Simulation summary

* Al24CrO48Y7 [No. 5]: DFT (r2SCAN) bulk modulus K 170 GPa